compound & space group & case & theory & remark & result & expt. \\
\hline
Y4Ag2ZnGa & R-3m & - & SevenNet-0 (machine-learned potential) & - & mean atomic volume 23.8 Å^3/atom & - \\
ordered Sr$_{1.5}$Ca$_{1.5}$Sn$_5$ & C2 & - & DFT-HSE06 & - & E$_{form}$ -0.52 eV/atom & - \\
As$_2$S$_3$ (arsenic trisulfide) & P2$_1$/m & same cell size and shape as Sb$_2$S$_3$ & r2SCAN+D3(BJ) & - & R(589 nm) 54.79 %; real part of the complex refractive index at 589 nm 3.412; absorption index k at 589 nm 3.275; real part of the complex refractive index at 193 nm 1.185; absorption index k at 193 nm 1.665 & unstrained As2S3 (amorphous): refractive index = 2.415 \\
ZnGa$_2$Se$_4$ (zinc gallium selenide) & Fd$\bar{3}$m & - & AM05 & - & orientationally averaged effective hole mass (harmonic average) 0.548 m_e & - \\
Fe-Al-In compound Fe$_9$Al$_8$In$_4$ & P1 & ε$_{biax}$ = +2.25% in the (100) plane, all other strains zero & DFT-PBEsol & - & average DOS within approximately ±0.4 eV of the Fermi level 0.625 states/eV per atom; spin polarization near E$_F$ -39.72 %; highest spin moment of any atom 2.177 Bohr magnetons; elastic strain energy 12.99 meV/atom; direction-averaged in-plane stress σ$_{ip}$ (positive for tension) 6.018 GPa & - \\
Sm$_2$CrMoO$_8$ (samarium chromium molybdenum oxide) & I$\bar{4}$m2 & +1.5% strain applied along the [001] axis & HISS & - & magnetic moment 1.00 Bohr magnetons per atom & - \\
Ga$_2$HfO$_5$ (gallium hafnium oxide) & Cmcm & - & DFT-HSE06 & - & theoretical E$_{gap}$ 5.20 eV & - \\
chalcopyrite cadmium silicon arsenide & I$\bar{4}$2d & under uniaxial strain of +2% in the [001] direction, other dimensions fixed & PET-OMAD-S (machine-learned potential) & - & elastic strain energy 2.553 meV/atom; uniaxial stress (+ tensile, − compressive) 1.689 GPa & - \\
NdRh6Ge4 & P-6m2 & - & LAK & - & R(589 nm) 52.67 %; real part of the complex refractive index at 589 nm 3.380; absorption index k at 589 nm 3.063; real part of the complex refractive index at 193 nm 1.768; absorption index k at 193 nm 1.978 & - \\
Mn$_6$CN$_2$ & P$\bar{3}$1m & pressurized to 5 GPa & DFT-HSE06 & - & magnetic moment 2.28 Bohr magnetons per atom & - \\
Cd$_2$Ta$_2$O$_7$ (cadmium pyrotantalate) & C2/m & same cell size and shape as Ca$_2$Ta$_2$O$_7$ & DFT-HSE06 & - & average distance from each atom to its closest neighbor 1.943 Å; ⟨d⟩ from the Cd site to its 6 NNs 2.355 Å & - \\
Fe-Cu-Co-Al compound FeCu$_4$CoAl$_6$ & Amm2 & - & PBEsol+DMFT & - & largest persistent d-electron local moment in the paramagnet 0.661 Bohr magnetons; maximum short-time (τ = 0) d-shell moment 1.713 Bohr magnetons; quasiparticle mass enhancement 1.561 & - \\
LuCu6Se8 & Fm-3m & - & DFT-PBEsol & - & compression modulus 61 GPa & - \\
ordered Ga$_{0.75}$Al$_{0.25}$Se$_{0.75}$S$_{0.25}$ & P3m1 & ε$_{biax}$ = +1.5% in the (0001) plane & HSE06+D3 & - & (0001) out-of-plane strain -0.753 % & - \\
Ti-Rh-Cu compound TiRhCu$_2$ & I4/mmm & - & DFT-r2SCAN & - & a-axis lattice constant 3.576 Å; unit cell dimension c 8.149 Å; ρ$_{calc}$ 8.857 g/cm³; average distance from each atom to its closest neighbor 2.528 Å; minimum distance from Cu to its nearest neighbors 2.528 Å; maximum distance from Cu to its first-shell neighbors 2.711 Å & - \\
NbZrCoSi$_2$ (niobium zirconium cobalt silicide) & C2/m & - & DFT-r2SCAN & - & mean atomic volume 15.0 Å^3/atom & - \\
Zr$_3$NbTa$_6$Si$_8$ (zirconium niobium tantalum silicide) & P1 & - & DFT-PBEsol & - & theoretical E$_{gap}$ 0.00 eV & - \\
MgGa$_2$Te$_4$ (magnesium gallium telluride) & Ama2 & - & DFT-PBEsol & - & theoretical E$_{gap}$ 0.23 eV & - \\
Cs2CaZn2S4 & C2/m & - & DFT-HSE06 & doubtful & orientationally averaged effective hole mass (harmonic average) 0.842 m_e & - \\
Fe-Pt-Ga compound FePt$_2$Ga & P4/mmm & - & DFT-r2SCAN & - & theoretical E$_{gap}$ 0.00 eV & - \\
Mg$_2$Ge$_3$ZnO$_6$ & Pm & same cell size and shape as Mg$_2$Sn$_3$ZnO$_6$ & rev-vdW-DF2 & - & strong optical absorption onset E$_{onset}$ at 10 μm⁻¹ 2.545 eV; R(589 nm) 19.45 %; real part of the complex refractive index at 589 nm 2.570; absorption index k at 589 nm 0.135; real part of the complex refractive index at 193 nm 1.823; absorption index k at 193 nm 1.214 & - \\
SrPb$_5$Te$_6$ (strontium lead telluride) & C2/m & - & DFT-HSE06 & - & ⟨d⟩ from the Pb site to its 6 NNs 3.269 Å & - \\
Cd$_5$BeS$_5$Te & P3m1 & - & DFT-HSE06 & - & mean atomic volume 25.2 Å^3/atom & - \\
CoNi3Si4 & R3 & +3% biaxial strain in the (11-20) plane & DFT-PBEsol & - & mean atomic volume 11.3 Å^3/atom & - \\